DFT results

DFT-LDA run on scandium-doped wurtzite AlN (27.1% of cation sites), σ = 0, single SQS configuration, Al35Sc13N48 (remark: the same calculation in r2SCAN+rVV10 missed its lab check) finished: thickness coupling coefficient kt² = 19.9 %
r2SCAN + a Boltzmann size-effect model run on V2B3 (vanadium boride) (Cmcm, #63), single-crystalline, (010) top surface, in-plane current with I ⟂ [001], specularity parameter p = 0 at all surfaces (remark: not checked against measurements; its bulk resistivity comes from a calculation that missed its lab check) finished: resistivity of a 5 nm wide square wire at 295 K = 35.8 uOhm cm, resistivity of a 10 nm wide square wire at 295 K = 24.0 uOhm cm, resistivity of a 20 nm wide square wire at 295 K = 18.1 uOhm cm
RPBE//r2SCAN+rVV10 run on hydroxylated β-Ga2O3(010), with 5.8 terminal OH and 5.8 bridging OH per nm², after replacing 5.8 OH per nm² by F, reaction OH(surface) + 1/2 F2(g) → F(surface) + 1/2 O2(g) + 1/2 H2(g), 1.37 nm² cell (remark: not checked against measurements) finished: mean differential reaction energy over the range from zero to this coverage = -0.71 eV
r2SCAN+rVV10//rev-vdW-DF2 run on Al(2,4-pentanedionato)(CH3)2 adsorbed on the (211) face of Rh, acac: acetylacetonate (remark: the same calculation in rev-vdW-DF2 missed its lab check; some starts fell apart, so it may be short-lived; the slab's lower magnetic state isn't used) finished: energy of adsorption (negative = exothermic) = -2.83 eV, formation energy referenced to solid Al and gas-phase CH4, H2O and H2 = 2.54 eV
HSE run on monoclinic HfO2, Si substitutional on Hf (remark: the host's gap may be too narrow) finished: acceptor level (0/-1) above E_v = 4.70 eV, acceptor level (0/-1) below E_c = 0.99 eV, double acceptor level (-1/-2) above E_v = 5.02 eV, double acceptor level (-1/-2) below E_c = 0.67 eV
DD-PBE0 on HSE06 geometries run on wurtzite ZnO (P63mc, #186), Zn vacancy paired with a Cu substitutional on Zn, charge -2, spin 1/2, about Cs symmetry, nucleus: Cu with 4 O at 1.82 to 2.08 Å, part of the defect and with the most spin (remark: not checked against measurements) finished: e²Qq/h for ⁶³Cu = -91.5 MHz
DFT-LDA run on polar orthorhombic Hf0.5Zr0.5O2 (space group 29) with a cation-site Ce fraction of 6.25%, (111) epitaxial film, biaxial strain of -3%, alloy modelled by one Hf15Zr15Ce2O64 SQS, spatially uniform switching by oxygen transit through the metal planes, via Pbcm (remark: the same calculation in r2SCAN+rVV10 missed its lab check; real films switch at far lower fields) finished: intrinsic coercive field from the maximum slope of the switching path, forward = 16.1 MV/cm, ideal coercive field from the steepest point of the switching energy profile, backward = 14.5 MV/cm
r2SCAN+rVV10//rev-vdW-DF2 run on the reaction Ti(CH3CH(CH3)O)4(NH3)* → Ti(CH3CH(CH3)OH)(CH3CH(CH3)O)3(NH2)* on N/Ti-terminated TiN(100) (remark: this method puts whole depositions too far uphill) finished: ΔE_rxn (species adsorbed separately) = 0.68 eV
transition-state theory on HSE06-D3(BJ)//r2SCAN+rVV10 run on a-SiO2 with a surface OH coverage of 4.1 per nm², reaction O-H* + MoO2Cl2 → O-MoO2Cl* + HCl at a full inhibitor layer of bis(dimethylamino)dimethylsilane (bound by SiMe2(NMe2)2 + H* → SiC4H12N* + C2H7N; 2.1 per nm²), at a gas pressure of 10 Pa, in a 1.45 nm² simulation cell (remark: not checked against measurements; one patch of a glass that a learned potential made; the slab has a lower form; with estimated vibrations) finished: log10 of the net rate per site in s⁻¹ at 250 °C, for this reaction in the absence of competing ones = -1.0, log10 of the net rate per site in s⁻¹ at 400 °C, for this reaction in the absence of competing ones = -0.9, log10 of the net rate per site in s⁻¹ at 550 °C, for this reaction in the absence of competing ones = -0.8
B3LYP-D4/C-PCM run on fourth transition state in the aqueous cleavage of the Si-N bond of Si(OSiH3)3-NHSiH3 (a cluster model of silicon oxynitride) by F⁻, 3 further explicit waters, etchant at 1 mol/L, associative path; at this point: Si-N breaks finished: length of the Si–N bond to the leaving group = 2.740 angstrom, imaginary frequency (absolute value) = 62 cm-1
r2SCAN + transition-state theory run on an O vacancy in amorphous In-Zn oxide (In:Zn = 1:2), 156-atom sample no. 7 (remark: a learned potential made the glass; not checked against measurements) finished: activation energy E_a for diffusion of the defect with charge +2 between 100 and 400 °C = 0.95 eV, log10 of the Arrhenius prefactor of the diffusivity in cm²/s for charge +2 between 100 and 400 °C = -1.6
r2SCAN+rVV10 run on bare W(110) surface, WCl5 adsorbed on a full inhibitor layer of acetic acid (bound by AcOH → C2H3O2* + ½ H2; 7.4 per nm²), less one molecule per cell,, surface cell area 1.48 nm² (remark: the adsorbed precursor is ionized, so this holds only at about one per cell) finished: shortest distance from the molecule's Cl to an inhibitor's H = 2.73 angstrom, height of the precursor's W relative to the undisturbed layer's topmost non-H atom = 3.5 angstrom, Bader charge of the adsorbate = -0.70 e
rev-vdW-DF2//r2SCAN+rVV10 run on (111)-oriented CuO with a clean surface, ligand transfer O* + NbF5 → O-NbF4* + F*, which hands F to a top Cu atom (originally bonded to 3 O), 1.39 nm² supercell (remark: not checked against measurements; a higher saddle may lie on the way; its electronic state is in doubt; r2SCAN+rVV10 distorts this crystal's cell) finished: E(TS) − E(adsorbed state) = 0.66 eV, TS energy relative to separated reactants = -0.75 eV, E_a,rev = 0.26 eV
r²SCAN run on InGaZnO4 (P2/m), Ir on Ga's site, with its cations ordered, net spin 1 μB at charge +1 and 2 μB at charge 0 (remark: from an extrapolated curve; such barriers missed their lab check, and real ones can be far lower) finished: E_b (Marcus), electron capture, q = +1 = 0.09 eV, Marcus activation energy for hole capture by the defect in charge state 0 = 0.04 eV
ωB97X-D3(BJ) run on gaseous P(OMe), name: methoxophosphorus finished: ZPE correction = 1.147 eV, ω_min (harmonic) = 111 cm-1, maximum harmonic vibrational wavenumber = 3165 cm-1
r2SCAN with semicore states run on a-In–Ga–Zn–O with cation ratio In:Ga:Zn = 2:1:1, O atom (bonded to 3 In and 1 Zn at 2.02 to 2.52 Å), no defects, quench #2 (remark: such values missed their lab check; a learned potential made the glass) finished: ¹⁷O quadrupole coupling C_Q (eQV_zz/h) = 3.28 MHz
r²SCAN run on NiSi (Pnma), Co migration by the vacancy mechanism, on Si's site, paired with a vacancy of Si, axes b < a < c (remark: not checked against measurements; an upper bound; activation energies built on it missed their lab check) finished: E_m along [010] = 0.94 eV, upper limit on the migration energy for diffusion in all three dimensions = 1.53 eV, highest saddle-point energy for solute jumps, relative to the most stable solute–vacancy pair = 0.39 eV
DD-RSH-CAM run on GeSi3 (P-4m2, #115), Mn substitutional on Si, chemically ordered alloy, 2g lattice site, coordination shell of 2 Si and 2 Ge with mean radius 2.38 Å (remark: a charge may not be stable; this method missed its lab check) finished: highest stable charge state = 1 e
DFT-LDA run on tetragonal P42/nmc Hf0.5Zr0.5O2 with Be substituting 3.12% of the cation sites and charge-compensating vacancies on 1.56% of the O sites, on a (111) polar-phase template at +2% epitaxial strain, in its own energetically favored orientation, one Zr16Hf15BeO63 quasirandom configuration (remark: not checked against measurements; the tetragonal cell is distorted, and is tetragonal only on average) finished: calculated bandgap energy (counting any defect levels) = 3.99 eV
r2SCAN-D4//ωB97X-D3(BJ) run on gas-phase dissociative ionization e⁻ + SiH2(NHtBu)2 → SiH2(NHtBu)⁺ + NHtBu + 2 e⁻ (remark: not checked against measurements) finished: thermochemical reaction threshold ΔE(0 K) = 10.27 eV
B2GP-PLYP-D3(BJ)//ωB97X-D3(BJ) run on the gas-phase dissociative electron attachment e⁻ + SnMeF2 → SnMeF⁻ + F (remark: not checked against measurements) finished: thermochemical reaction threshold ΔE(0 K) = 2.63 eV
ωB97M(2)//PBE0-D3(BJ) run on gas-phase reaction MoCl6 + NH3 → MoCl5(NH2) + HCl (remark: not checked against measurements; the barrier from the reactants' complex may be much higher) finished: one-step enthalpic barrier at 298 K, measured from the isolated reactants = 56.7 kJ mol⁻¹
r²SCAN run on c-In2O3, Ru interstitial migration, path: the lowest for long-range travel, charge +2 (remark: a change of spin could lower the barrier; the supercell may bias an open shell's anisotropy; a doubtful electronic state; not checked against measurements) finished: rate of change of the diffusion barrier with equibiaxial tensile strain in the (001) plane, lowest value over orientations = -164 meV/%, strain derivative of the migration barrier for biaxial strain in the (001) plane (tensile positive), maximum over orientations = -60 meV/%, min. dE_m/dε over orientations (uniaxial stress ∥ [110], tensile ε > 0) = -91 meV/%, upper limit over orientations of the slope of hopping barrier versus tensile strain, uniaxial loading along [110] = 27 meV/%
HSE06-D3(BJ)//r2SCAN+rVV10 run on InF3 (01-12) surface, reaction In(CO)2* + 3 F* → In vacancy + InF3(CO)2(g) at a top In atom (originally bonded to 6 F), 1.17 nm² supercell (remark: not checked against measurements; a state may be metastable) finished: desorption energy (E_des) of the etch product = 3.07 eV